Simulation summary

Task: estimate the TASK result for the As_Al substitutional defect near the Al2O3/In0.5Ga0.5As(001) interface (cation-terminated In0.5Ga0.5As face) (1.5 Å into the amorphous Al2O3 from interface 1, the upper cation-terminated (001) face of In0.5Ga0.5As against Al2O3, at a site bonded to 4 O) (remark: one site in one model; one charge is only metastable; not converged with the cell's size; the same calculation in HSE06 missed its lab check).
Answer: trap energy ET − EV for the 0/-1 transition, with respect to the In0.5Ga0.5As valence band 1.52 eV